{"formula": "hydroxylated α-Al₂O₃(0001) with 15.3 bridging OH per nm²", "case": "reaction O-SiH2(NEt2)* + H2O → O-SiH2(OH)* + HNEt2 (co-reactant's ligand exchange; following O-H* + SiH2(NEt2)2 → O-SiH2(NEt2)* + HNEt2; the grafted Si is bonded to one O of the surface), 1.37 nm² cell", "xc": "r²SCAN+rVV10", "remark": "charges from the smooth valence density", "Bader charge of the reacting Si atom at the transition state [e]": 2.89, "Bader charge of the reacting N atom at the transition state [e]": -1.41, "Bader charge of the reacting O atom at the transition state [e]": -1.33, "Bader charge of the reacting H atom at the transition state [e]": 0.55}
{"formula": "Mo3Si", "sg": "Pm-3n", "case": "free-standing 1.41 nm thick (100) film, 11 atomic layers, both faces Mo/Si-terminated, 300 K, current along the more conductive in-plane <100> axis", "xc": "PBEsol on rescaled r²SCAN geometries", "remark": "not checked against measurements", "ballistic conductance per width [G₀/nm]": 13.1, "ballistic conductance per cross-sectional area [×10¹⁵ S/m²]": 0.728, "ratio to the bulk's ballistic conductance per area": 0.898, "ratio to the bulk's conductivity (at the same constant relaxation time)": 0.546}